Computed values

According to MS-B86bl, a neutral Ga vacancy in LaRu2Ga2B (space group P4/mmm) (24-atom cell) has a density of states within about 0.4 eV of the Fermi level of 0.445 states/eV per atom.
At the r2SCAN+rVV10 level, the (001) surface of Ta2TiO6 (space group P42/mnm) (4.4 Å film) shows an electron affinity of 3.27 eV.
At the HSE06 level, a (11-20)-oriented CuInO3 surface (space group R3m) (6.8-Å-thick slab) shows an electron affinity of 5.59 eV.
At the PET-OMat-S (machine-learned potential) level, a two-dimensional crystal of TaMoS2Te2 (space group Pm) (1 ML) (remark: doubtful: it includes the strain energy of another functional's geometry) shows a formation energy of -0.60 eV/atom.
At the HSE03 level, a neutral vacant Ag site (site 2 of 7) in AuAg14Bi (space group Amm2) (32 atoms/cell) shows a density of states within about 0.4 eV of the Fermi level of 0.270 states/eV per atom.
According to HSE06, Ba4N2FBr (space group C2/m) has a lattice constant a of 4.056 Å, a lattice constant c of 43.76 Å, a density of 5.404 g/cm³, a mean distance to the nearest neighbour of 2.875 Å and a mean distance from Ba to its 3 nearest neighbours of 2.766 Å.
At the vdW-DF3-opt1 level, a (11-20)-oriented Pt3Cu4Al surface (space group R3m) (6.8-Å-thick slab) (remark: doubtful: it includes the strain energy of another functional's geometry) shows a surface energy of 1.85 J/m2.
According to r2SCAN+rVV10, a Bi dopant on a Sb site in InAlPSb (space group P3m1) (25% Bi doping) has a density of states within about 0.4 eV of the Fermi level of 0.092 states/eV per atom.